First-principles data

Q: What does r2SCAN give for HfTi2Ni2Pd2As4 [Pm]?
A: The Pd 4d electron count per atom (filled states) is 9.2, the occupied Pd 4d band centre relative to E_F is -3.88 eV, the As 4s electron count per atom (filled states) is 1.6, the occupied As 4s band centre relative to E_F is -12.28 eV, the As 4p electron count per atom (filled states) is 3.8 and the occupied As 4p band centre relative to E_F is -4.41 eV.

Q: What does r2SCAN give for Ba3YTc2O9 [P63/mmc]?
A: The Ba 5p electron count per atom (filled states) is 5.9, the occupied Ba 5p band centre relative to E_F is -12.22 eV, the Y 4d electron count per atom (filled states) is 1.3, the occupied Y 4d band centre relative to E_F is -3.90 eV, the Tc 4d electron count per atom (filled states) is 4.7 and the occupied Tc 4d band centre relative to E_F is -4.17 eV.

Q: What does r2SCAN give for FePt6Ag [P4/mmm, #123]?
A: The Fe 3d electron count per atom (filled states) is 6.4, the occupied Fe 3d band centre relative to E_F is -4.11 eV, the Pt 5d electron count per atom (filled states) is 9.0, the occupied Pt 5d band centre relative to E_F is -3.35 eV, the Ag 4d electron count per atom (filled states) is 9.8 and the occupied Ag 4d band centre relative to E_F is -4.48 eV.

Q: What does r2SCAN give for Mn3InSb5 [P6/mmm, #191]?
A: The Mn 3d electron count per atom (filled states) is 5.8, the occupied Mn 3d band centre relative to E_F is -2.40 eV, the In 5s electron count per atom (filled states) is 1.9, the occupied In 5s band centre relative to E_F is -4.39 eV, the In 5p electron count per atom (filled states) is 1.1 and the Sb 5s electron count per atom (filled states) is 1.8.

Q: What does r2SCAN give for Hf2TiIr2In3 [Amm2, #38]?
A: The Hf 5d electron count per atom (filled states) is 3.0, the occupied Hf 5d band centre relative to E_F is -3.08 eV, the Ti 3d electron count per atom (filled states) is 2.8, the occupied Ti 3d band centre relative to E_F is -2.31 eV, the Ir 5d electron count per atom (filled states) is 7.9 and the occupied Ir 5d band centre relative to E_F is -3.51 eV.

Task: estimate the r2SCAN result for Nb2MoSb [Ama2, #40].
Answer: Nb 4d electron count per atom (filled states) 4.4, occupied Nb 4d band centre relative to E_F -2.47 eV, Mo 4d electron count per atom (filled states) 5.4, occupied Mo 4d band centre relative to E_F -2.43 eV, Sb 5s electron count per atom (filled states) 1.3 and occupied Sb 5s band centre relative to E_F -11.12 eV

Task: estimate the r2SCAN result for Ag2HfF8 [P-3m1].
Answer: Ag 4d electron count per atom (filled states) 9.3, band center ε_4d − E_VBM of occupied Ag states -1.81 eV, Hf 5d electron count per atom (filled states) 1.4, band center ε_5d − E_VBM of occupied Hf states -3.66 eV, F 2p electron count per atom (filled states) 5.6 and band center ε_2p − E_VBM of occupied F states -2.60 eV

Task: estimate the r2SCAN result for full-Heusler ScCo2Ge.
Answer: Ge 4p electron count per atom (filled states) 3.3 and occupied Ge 4p band centre relative to E_F -4.12 eV

Task: estimate the r2SCAN+U result for ScNpO4 [Cmmm].
Answer: Sc 3d electron count per atom (filled states) 1.1, band center ε_3d − E_VBM of occupied Sc states -3.68 eV, Np 6d electron count per atom (filled states) 1.5, band center ε_6d − E_VBM of occupied Np states -4.15 eV, Np 5f electron count per atom (filled states) 3.6 and band center ε_5f − E_VBM of occupied Np states -1.72 eV

Q: What does r2SCAN+rVV10 give for Pd3In2Bi2 [R-3m, #166]?
A: The Pd 4d electron count per atom (filled states) is 9.4, the occupied Pd 4d band centre relative to E_F is -3.21 eV, the In 5s electron count per atom (filled states) is 1.1, the occupied In 5s band centre relative to E_F is -6.38 eV, the In 5p electron count per atom (filled states) is 2.0 and the Bi 6s electron count per atom (filled states) is 1.8.

Task: estimate the r2SCAN+rVV10 result for La6Sn2AsTe3 [C2/m, #12].
Answer: La 5d electron count per atom (filled states) 2.0, La 4f electron count per atom (filled states) 0.1, occupied La 4f band centre relative to E_F -1.82 eV, Sn 5s electron count per atom (filled states) 1.3, occupied Sn 5s band centre relative to E_F -6.72 eV and Sn 5p electron count per atom (filled states) 3.0

Task: estimate the r2SCAN result for La2Au3Zn4Sn [P-4m2, #115].
Answer: La 5d electron count per atom (filled states) 2.4, occupied La 5d band centre relative to E_F -2.30 eV, La 4f electron count per atom (filled states) 0.2, occupied La 4f band centre relative to E_F -1.75 eV, Au 5d electron count per atom (filled states) 9.7 and occupied Au 5d band centre relative to E_F -4.92 eV

Task: estimate the r2SCAN result for LaY2Mg6 [P6/mmm, #191].
Answer: La 5d electron count per atom (filled states) 3.0, occupied La 5d band centre relative to E_F -1.28 eV, La 4f electron count per atom (filled states) 0.1, occupied La 4f band centre relative to E_F -0.72 eV, Y 4d electron count per atom (filled states) 2.6 and occupied Y 4d band centre relative to E_F -1.19 eV

Task: estimate the r2SCAN result for Sr2Ir3CuAs4 [P-4m2, #115].
Answer: Ir 5d electron count per atom (filled states) 8.2, occupied Ir 5d band centre relative to E_F -2.89 eV, Cu 3d electron count per atom (filled states) 9.7, occupied Cu 3d band centre relative to E_F -3.14 eV, As 4s electron count per atom (filled states) 1.7 and occupied As 4s band centre relative to E_F -11.90 eV

Q: What does r2SCAN give for BaRh6As4 [P-6m2, #187]?
A: The As 4p electron count per atom (filled states) is 3.5 and the occupied As 4p band centre relative to E_F is -4.87 eV.

Task: estimate the r2SCAN result for VRh2Pd [P4/mmm, #123].
Answer: V 3d electron count per atom (filled states) 3.7, occupied V 3d band centre relative to E_F -2.38 eV, Rh 4d electron count per atom (filled states) 8.2, occupied Rh 4d band centre relative to E_F -3.00 eV, Pd 4d electron count per atom (filled states) 9.1 and occupied Pd 4d band centre relative to E_F -3.95 eV

Task: estimate the r2SCAN+rVV10 result for Ba2BiBr [R-3m, #166].
Answer: Ba 5p electron count per atom (filled states) 6.0, band center ε_5p − E_VBM of occupied Ba states -13.52 eV, Bi 6s electron count per atom (filled states) 1.8, band center ε_6s − E_VBM of occupied Bi states -9.05 eV, Bi 6p electron count per atom (filled states) 5.0 and band center ε_6p − E_VBM of occupied Bi states -0.54 eV

Q: What does r2SCAN give for Ca2Pt3 [Cmce]?
A: The Pt 5d electron count per atom (filled states) is 9.3 and the occupied Pt 5d band centre relative to E_F is -3.14 eV.

Q: What does r2SCAN+rVV10 give for Cs3PaS8 [I-42m, #121]?
A: The Cs 5p electron count per atom (filled states) is 6.0, the band center ε_5p − E_VBM of occupied Cs states is -8.00 eV, the Pa 6d electron count per atom (filled states) is 2.8, the Pa 5f electron count per atom (filled states) is 1.7, the band center ε_5f − E_VBM of occupied Pa states is -1.51 eV and the S 3p electron count per atom (filled states) is 4.4.

Task: estimate the r2SCAN+U result for CsCeP4O12 [P21, #4].
Answer: Cs 5p electron count per atom (filled states) 6.0, band center ε_5p − E_VBM of occupied Cs states -8.50 eV, Ce 5d electron count per atom (filled states) 1.0, band center ε_5d − E_VBM of occupied Ce states -6.30 eV, Ce 4f electron count per atom (filled states) 1.2 and band center ε_4f − E_VBM of occupied Ce states -0.21 eV

Q: What does r2SCAN give for Ni7GaGe2 [I4/mmm, #139]?
A: The Ge 4s electron count per atom (filled states) is 1.5, the occupied Ge 4s band centre relative to E_F is -9.88 eV, the Ge 4p electron count per atom (filled states) is 3.2 and the occupied Ge 4p band centre relative to E_F is -4.28 eV.

Q: What does r2SCAN give for AuGeSe [Pca21, #29]?
A: The Au 5d electron count per atom (filled states) is 9.4, the occupied Au 5d band centre relative to E_F is -5.22 eV, the Ge 4s electron count per atom (filled states) is 1.7, the occupied Ge 4s band centre relative to E_F is -8.30 eV, the Ge 4p electron count per atom (filled states) is 2.4 and the occupied Ge 4p band centre relative to E_F is -4.00 eV.

Task: estimate the r2SCAN result for NiPt6Au [P4/mmm, #123].
Answer: Ni 3d electron count per atom (filled states) 8.7, occupied Ni 3d band centre relative to E_F -2.10 eV, Pt 5d electron count per atom (filled states) 9.0, occupied Pt 5d band centre relative to E_F -3.34 eV, Au 5d electron count per atom (filled states) 9.7 and occupied Au 5d band centre relative to E_F -4.44 eV

Task: estimate the r2SCAN+rVV10 result for RaSnF4 [P4/nmm, #129].
Answer: Sn 5s electron count per atom (filled states) 1.6, band center ε_5s − E_VBM of occupied Sn states -3.12 eV, Sn 5p electron count per atom (filled states) 1.0, band center ε_5p − E_VBM of occupied Sn states -3.23 eV, F 2p electron count per atom (filled states) 5.7 and band center ε_2p − E_VBM of occupied F states -3.45 eV

Task: estimate the r2SCAN result for Zr2Ti2In3 [Cmmm, #65].
Answer: In 5p electron count per atom (filled states) 2.4 and occupied In 5p band centre relative to E_F -2.91 eV

Q: What does r2SCAN give for Cs3Mg2CdF9 [P-3m1]?
A: The Cs 5p electron count per atom (filled states) is 5.9, the band center ε_5p − E_VBM of occupied Cs states is -3.90 eV, the Cd 4d electron count per atom (filled states) is 10, the band center ε_4d − E_VBM of occupied Cd states is -4.89 eV, the F 2p electron count per atom (filled states) is 5.8 and the band center ε_2p − E_VBM of occupied F states is -1.00 eV.

Task: estimate the r2SCAN result for Ac2GaSi [P21/m].
Answer: Ac 6d electron count per atom (filled states) 2.2, occupied Ac 6d band centre relative to E_F -2.00 eV, Ac 5f electron count per atom (filled states) 0.3, occupied Ac 5f band centre relative to E_F -2.39 eV, Ga 4s electron count per atom (filled states) 1.1 and occupied Ga 4s band centre relative to E_F -6.20 eV

Q: What does r2SCAN+U+rVV10 give for Cu(HSeO3)2·2H2O [P21/c]?
A: The O 2p electron count per atom (filled states) is 4.9 and the band center ε_2p − E_VBM of occupied O states is -3.57 eV.

Task: estimate the r2SCAN result for ZrNbNi2Ge4 [P4mm, #99].
Answer: Ge 4s electron count per atom (filled states) 1.3, occupied Ge 4s band centre relative to E_F -9.13 eV, Ge 4p electron count per atom (filled states) 2.9 and occupied Ge 4p band centre relative to E_F -3.61 eV

Task: estimate the r2SCAN+rVV10 result for C36H34N2NiO6 [P-1, #2].
Answer: C 2p electron count per atom (filled states) 2.8, band center ε_2p − E_VBM of occupied C states -5.27 eV, O 2p electron count per atom (filled states) 4.7 and band center ε_2p − E_VBM of occupied O states -3.98 eV

Q: What does r2SCAN+U give for SrCoIrO6 [P312, #149]?
A: The Co 3d electron count per atom (filled states) is 7.1, the occupied Co 3d band centre relative to E_F is -2.74 eV, the Ir 5d electron count per atom (filled states) is 5.9, the occupied Ir 5d band centre relative to E_F is -5.57 eV, the O 2p electron count per atom (filled states) is 4.9 and the occupied O 2p band centre relative to E_F is -3.47 eV.

Task: estimate the r2SCAN result for Fe2RhPt4Cu [P4mm, #99].
Answer: Fe 3d electron count per atom (filled states) 6.5, occupied Fe 3d band centre relative to E_F -3.35 eV, Rh 4d electron count per atom (filled states) 8.2, occupied Rh 4d band centre relative to E_F -2.79 eV, Pt 5d electron count per atom (filled states) 9.0 and occupied Pt 5d band centre relative to E_F -3.61 eV